[DD-RSH-CAM] ZnInGaO4 (R3m), Er on Zn's site (remark: a further charge may be stable; this method missed its lab check): highest stable charge = 1 e, lowest stable charge = 0.00 e
[r²SCAN with HSE06 band edges] rutile O2Sn, silver at the tin position (Ag_Sn): highest stable charge = 1 e, lowest stable charge = -1 e
[HSE06] sinoite (N2OSi2), manganese interstitial (Mn_i) (remark: a lower state may be missing; this method missed its lab check): highest stable charge = 2 e, lowest stable charge = -3 e
[HSE06] monoclinic As2Se3, molybdenum at the arsenic position (Mo_As), site 4e (3 × Se, mean bond length 2.43 Å) (remark: a lower state may be missing; a charge may not be stable): highest stable charge = 2 e